DFT results

Ba4SiCl4 in C2/m, (001) surface, 9.7 Å film by HSE => surface formation energy 0.1 J m⁻²
CeCu₂In (110) surface in Fm3̄m, t_film = 4.7 Å by GGA-PBEsol => surface formation energy 1.3 J m⁻²
InSn₅ (010) surface in Cmmm, t_film = 21.6 Å by LDA (VWN) (remark: doubtful: it includes the strain energy of another functional's geometry) => surface formation energy 0.7 J m⁻²
LaPt₂B₂C (100) surface in I4/mmm, t_film = 9.6 Å by HSE (remark: doubtful: it includes the strain energy of another functional's geometry) => surface formation energy 1.8 J m⁻²
CdHg₂ZnS₄ (100) surface in I4̄2m, t_film = 14.3 Å by GGA-PBEsol => surface formation energy 0.7 J m⁻²
CaAg₂GeF₈ (010) surface in Cmmm, t_film = 11.4 Å by r²SCAN => surface formation energy 0.1 J m⁻²
La₃Bi₂Te (010) surface in Immm, t_film = 9.8 Å by HSE (remark: doubtful: it includes the strain energy of another functional's geometry) => surface formation energy 0.5 J m⁻²
LiTiFePt in F-43m, (110) surface, 4.2 Å film by PET-OMat-S (machine-learned potential) => surface formation energy 1.5 J m⁻²
Au7Ag2 in P-31m, (0001) surface, 14.2 Å film by OFR2 (remark: doubtful: it includes the strain energy of another functional's geometry) => surface formation energy 0.9 J m⁻²
HfTaAg (110) surface in P4/nmm, t_film = 14.4 Å by r²SCAN => surface formation energy 1.9 J m⁻²
La₄CuZn (110) surface in P4/mmm, t_film = 7.9 Å by HSE (remark: doubtful: it includes the strain energy of another functional's geometry) => surface formation energy 0.7 J m⁻²
SrAgIn₂ (112̄0) surface in R3̄m, t_film = 9.3 Å by GGA-PBEsol => surface formation energy 0.7 J m⁻²